Zr on C's site in C (space group Fd-3m) (charge +1, spin 1/2, about Cs symmetry, nucleus: C with 4 C at 1.51 to 1.55 Å, 2.21 Å from the atom with the most spin, mean of 2 alike) was studied in r²SCAN on HSE06 geometries (remark: in a test radical the isotropic part was over 25% off the all-electron value), where its carbon-13 contact hyperfine coupling equals 25.2 MHz and its ¹³C anisotropic hyperfine parameter b (A∥ = a + 2b) equals 4.52 MHz.

Sc on Si's site next to Ti on Si's site in 4H-SiC (space group P63mc) (4H polytype, charge 0, spin 1/2, on the quasi-cubic site of Si and the quasi-cubic site of Si, about C1 symmetry, nucleus: C with 4 Si at 1.87 to 1.90 Å, 2.8 Å from the atom with the most spin, the lower in isotropic coupling's size of 2 such) was studied in r²SCAN on HSE06 geometries (remark: in a test radical the isotropic part was over 25% off the all-electron value), where its carbon-13 contact hyperfine coupling equals 17.3 MHz and its ¹³C anisotropic hyperfine parameter b (A∥ = a + 2b) equals 7.30 MHz.

Within HSE06 hybrid DFT, a complex of an As vacancy defect and a substitutional C impurity at the As site (Vac_As–C_As) in gallium arsenide (GaAs) (charge +1, spin 1/2, about Cs symmetry, nucleus: C with 4 Ga at 1.98 to 2.08 Å, part of the defect, 6.28 Å from the atom with the most spin) (remark: this charge is never the stable one) is found to have a carbon-13 contact hyperfine coupling of 1.20 MHz, a ¹³C anisotropic hyperfine parameter b (A∥ = a + 2b) of 0.29 MHz and a N↑ − N↓ in the atom's Voronoi cell of 0.001 electrons.

Within HSE06 hybrid DFT, a complex of a substitutional La impurity at the Hf site and a substitutional C impurity at the O site (La_Hf–C_O) in o-hafnia (space group Pca2_1, orthorhombic) (charge 0, spin 1/2, on the O site with 4 Hf at a mean 2.18 Å, about C1 symmetry, nucleus: C with 1 O at 1.41 Å, 3 Hf at 2.14 to 2.57 Å and 1 La at 2.58 Å, part of the defect and with the most spin) (remark: the electron may be partly the host's own) is found to have a carbon-13 contact hyperfine coupling of 38.4 MHz, a ¹³C anisotropic hyperfine parameter b (A∥ = a + 2b) of 56.6 MHz, a N↑ − N↓ in the atom's Voronoi cell of 0.601 electrons, a l = 0 projected spin population in the atom's PAW sphere of 0.016 electrons and an atomic p spin population ρp (PAW sphere) of 0.299 electrons.